DFT results

r²SCAN+U shifted to the HSE06 gap run on MnGa2F6 (space group C2/c) finished: refractive index at 589 nm (along a) = 1.53, refractive index at 589 nm (along b) = 1.55, refractive index at 589 nm (perpendicular to the ab plane) = 1.58
DFT-r2SCAN run on Sr3Ga4 (space group Immm) finished: mean Bader basin volume (Sr) = 22.6 Å³, mean Bader basin volume (Ga) = 33.5 Å³
DFT-r2SCAN run on SrNi2Zn (space group R3m) finished: theoretical band gap = 0.00 eV
DFT-r2SCAN run on ZrTiO4 (space group I41md) finished: mean electron effective mass = 2.20 electron masses
DFT-r2SCAN run on TmNiGe2 (space group Cmcm) finished: mean interband ε2 from 800 to 2500 nm = 29
r²SCAN+rVV10 run on C12H2F8N2 (space group P21/c) finished: distance to the next valence band = 0.00 eV
r²SCAN+rVV10 run on NaPbAuS2 (space group P2/c) finished: mean Bader basin volume (Na) = 9.0 Å³, mean Bader basin volume (Pb) = 25.8 Å³, mean Bader basin volume (Au) = 28.9 Å³, mean Bader basin volume (S) = 29.2 Å³
DFT-r2SCAN run on NaCuPO4 (space group P21/c) finished: elastic constant (C11) = 170 GPa, elastic constant (C12) = 71.3 GPa, elastic constant (C13) = 55.9 GPa, elastic constant (C22) = 156 GPa, elastic constant (C23) = 57.1 GPa, elastic constant (C33) = 138 GPa
DFT-r2SCAN run on Hf3Cu2Zn9 (space group Immm) finished: formation energy = -0.20 eV per atom
r²SCAN+rVV10 run on InIr2Te3 (space group P-3m1) finished: states at Fermi level with spin-orbit coupling = 0.63 per eV per atom
DFT-r2SCAN run on Nb2TeO8 (space group C2/m) finished: hole mass (at 2° from a) = 3.5 m_e, hole mass (along b) = 4.8 m_e, hole mass (at 2° from the normal to the ab plane) = 17 m_e
DFT-HSE06 run on InF2 (space group C2/m) finished: theoretical band gap = 3.30 eV